formula & space group & system & functional & computed electronic band gap [eV] \\
\hline
CH3N3O2Se & P-1 & - & HISS & 5.80 \\
Hf$_4$AlC$_2$Se & #187 & - & optB86b-vdW & 0.00 \\
WRh$_3$ intermetallic & #221 & - & HSEsol & 0.00 \\
rubidium lead telluride Rb$_2$PbTe$_2$ & #72 & (001) biaxial strain, ε = +0.75% & HSE06 hybrid DFT & 1.91 \\